First-principles data

1. Mo2IrPt5 [Amm2], -2% biaxial strain in the (001) plane: DFT-LDA density of states within about 0.2 eV of the Fermi level 0.868 states/eV per atom
2. trigonal Pt2Pd3Si4 [P3m1], at 5 GPa: r2SCAN+D3(BJ)-ATM+SOC density of states within about 0.2 eV of the Fermi level 0.356 states/eV per atom
3. hexagonal TiB2 [P6/mmm], on the lattice of CrB2: DFT-LDA density of states within about 0.2 eV of the Fermi level 0.080 states/eV per atom
4. monoclinic Ta2SnTe6 [C2/m]: DFT (PBEsol) density of states within about 0.2 eV of the Fermi level 0.464 states/eV per atom